According to transition-state theory on optB88-vdW//r2SCAN+rVV10, the reaction Hf(NMe2)4 → HfC8H24N4(H)* (in which the surface's O-H bond parts, with what it took from the surface in brackets; Hf(NMe2)4 = tetrakis(dimethylamido)hafnium) at a full inhibitor layer of trichloro(propyl)silane (bound by Si(nPr)Cl3 + H* → SiC3H7Cl2* + HCl; 2.5 per nm²), less one molecule per cell, on amorphous HfO2 with 6.7 OH per nm² (1.19 nm² cell, gas at 10 Pa) (remark: not checked against measurements; a product has no bond to the surface, and might desorb; one patch of a glass that a learned potential made; the product can fall back, so it assumes a further step that takes 1 s; with estimated vibrations) has a log10 of the net rate per site in s⁻¹ at 150 °C, ignoring competing reactions of -6.4, a log10 of the net rate per site in s⁻¹ at 250 °C, ignoring competing reactions of -9.1 and a log10 of the net rate per site in s⁻¹ at 350 °C, ignoring competing reactions of -11.0.